At the r²SCAN level, a neutral Nb-site vacancy (VNb) (4-fold site) in monoclinic ZnTiNb₂O₈ (zinc titanium niobium oxide) [P2, No. 3] (24 atoms per supercell, pure elements as reference) shows an E_form of 16.86 eV.
At the GW (G₀W₀@r2SCAN) level, rhombohedral intermetallic Rb₃K₂AuBi₂ [R3̄m, No. 166] shows a calculated widest band gap in the vicinity of the Fermi level of 0.897 eV and a calculated E_LUMO − E_HOMO of 0.897 eV.
According to optPBE-vdW, tetragonal intermetallic Mg₅Cu₄Zn [P4/mmm, No. 123] has a DOS within ~0.2 eV of EF of 0.313 states/eV per atom.
At the r²SCAN level, orthorhombic Cs₂RuF₂I₂Br₂ [Fmmm, No. 69] (remark: doubtful) shows a hole conductivity effective mass (directional harmonic mean) of 2.300 m_0.
According to HSE06, Hf substituting for Ca in CaRuZn [C2/m] (1 in 12) (remark: doubtful: the cell isn't fully relaxed) has a substitution energy E_sub of -0.09 eV.
According to r²SCAN, Ge substituting for As (4-fold site) in La2Rh4NiAs3 [C222] (1 in 9) has a unit cell dimension a of 5.980 angstrom, a b lattice parameter of 5.980 angstrom, a unit-cell edge length c of 10.12 angstrom, an average distance from the dopant site to its 4 nearest neighbors of 2.478 angstrom and a relative change in mean atomic volume of 0.034 %.
At the PBEsol level, a film, in (100) orientation, of LaNi₂SnP (lanthanum nickel tin phosphide) (ca. 11 Å thick, in the ordered crystal's own setting, outermost La sites occupied by Ce) shows an average distance from each atom to its closest neighbor of 2.473 angstrom, a thickness between the outermost atoms of 8.939 angstrom and a shortest interatomic distance between a substituted site and the remainder of the film of 2.846 angstrom.
According to vdW-DF3-opt1, triclinic Ga₇P₂As₂Sb₃ [P1, No. 1] has a calculated E_LUMO − E_HOMO of 0.000 eV.
At the LDA level, substitutional Ag on the Cu site (AgCu) in tetragonal SrCu₄As₂ (strontium copper arsenide) [P4₂/mnm, No. 136] (1 of 16 replaced) (remark: doubtful: it includes the strain energy of another functional's geometry) shows a substitution energy E_sub of 0.14 eV.
According to r²SCAN, a neutral native P interstitial (Pᵢ) in rhombohedral RbNa₂Cu₃P₂ (rubidium sodium copper phosphide) [R3̄m, No. 166] (32 atoms per supercell, pure elements as reference) has an E_form of 1.77 eV.
At the OFR2 level, tetragonal GaGe₂Sb [I4̄2d, No. 122] shows a DOS within ~0.4 eV of EF of 0.060 states/eV per atom.
According to r2SCAN+rVV10+SOC, substitutional Y on the Zr site (YZr) (site 1 of 2) in rhombohedral ZrCo₃B₂ (zirconium cobalt boride) [R3̄m, No. 166] (1 of 6 replaced) has a substitution energy E_sub of 0.82 eV.
At the HSE06 level, the (100) facet of tetragonal CdZn₄O₅ (cadmium zinc oxide) [I4̄, No. 82] (14.7 Å slab) shows a calculated Eg^dir of 2.100 eV.
According to SevenNet-l3i5 (machine-learned potential), the trigonal tellurium(0001) surface (4.0 Å slab) has a surface formation energy of 0.14 J m⁻².
According to r2SCAN+rVV10, rhombohedral Ag₂TcBr₆ (silver technetium bromide) [R3̄, No. 148] has a unit cell dimension a of 6.854 angstrom, a unit-cell edge length c of 17.22 angstrom, a mass per unit volume of 5.640 g/cc, an average distance from each atom to its closest neighbor of 2.569 angstrom and a mean spacing of neighbouring layers of 5.741 angstrom.
At the PBEsol level, a neutral Cr-site vacancy (VCr) (site 1 of 2) in monoclinic Sn₂Cr₃Se₈ (tin chromium selenide) [C2/m, No. 12] (26 atoms per supercell) shows a DOS within ~0.4 eV of EF of 0.502 states/eV per atom, a spin polarization around the Fermi energy of 41.81 %, a total magnetic moment per cell of 12.72 μB and a largest local spin magnetic moment μ_spin of 2.745 μB.